Simulation summary

* orthorhombic MgBaSO (Cmcm): DFT-PBEsol conduction-band effective mass 0.49 m₀
* Ba2SnPb3O6 (P1): DFT-PBEsol (remark: doubtful) conduction-band effective mass 0.70 m₀
* rhombohedral GaCdAsS (R3m): DFT-r2SCAN conduction-band effective mass 0.07 m₀
* rhombohedral RhNaS2 (R-3m): TM conduction-band effective mass 0.38 m₀
* tetragonal Ti2Ba3O7 (I4/mmm): DFT-r2SCAN conduction-band effective mass 0.69 m₀
* Ce3Tl3Se2STe3 (Cm): DFT-HSE06 (remark: doubtful) conduction-band effective mass 1.03 m₀
* Ba5SSe4 (Immm): DFT-PBEsol (remark: doubtful) conduction-band effective mass 0.41 m₀
* monoclinic ZnBeCd2S2Se2 (Pm): HLE16 conduction-band effective mass 0.25 m₀
* monoclinic ordered BaYAgSe0.5S2.5 (Cm): TM conduction-band effective mass 0.46 m₀
* monoclinic Cu2SiSTeSe (P21): DFT-r2SCAN (remark: doubtful: two programs disagree under PBEsol) conduction-band effective mass 0.54 m₀
* CsAuO2 (C2/m): DFT-PBEsol (remark: doubtful: two programs disagree under PBEsol) conduction-band effective mass 0.94 m₀
* trigonal CdBaO2 (P3121): DFT-HSE06 conduction-band effective mass 0.41 m₀
* RbNaCdSe2 (I-4m2): DFT (LDA) conduction-band effective mass 0.15 m₀
* Zr2Pt2GaAs (I-42d): DFT-PBEsol conduction-band effective mass 0.69 m₀
* cubic HfCa6S8 (Fm-3m): DFT-PBEsol conduction-band effective mass 0.52 m₀
* rhombohedral Sr4P2HBr (R-3m): DFT-HSE06 conduction-band effective mass 0.65 m₀
* monoclinic ordered GeS0.2Se0.4Te0.4 (Cm): DFT-r2SCAN conduction-band effective mass 0.25 m₀
* Sr2YAuO6 (Fm-3m): DFT-HSE06 (remark: doubtful) conduction-band effective mass 0.45 m₀
* Mg3HgS4 (P-43m): DFT (LDA) conduction-band effective mass 0.20 m₀
* trigonal Al5GaPAs5 (P3m1): optB86b-vdW conduction-band effective mass 0.12 m₀
* monoclinic ordered Cs0.5K0.5TlO (Cm): N12 conduction-band effective mass 0.49 m₀
* orthorhombic ordered AlP0.25As0.5Sb0.25 (Pmm2): MS1 conduction-band effective mass 0.30 m₀
* monoclinic AlInCaCl2F4 (C2): DFT (LDA) conduction-band effective mass 1.40 m₀
* tetragonal Sc3AgAs2Se2 (P-4m2): DFT (LDA) conduction-band effective mass 1.26 m₀